Calculated properties

B3LYP predicts that cubic SnTiBa₂O₆ (#225) (-2.25% (001) biaxial strain) has a calculated min. direct gap of 5.172 eV.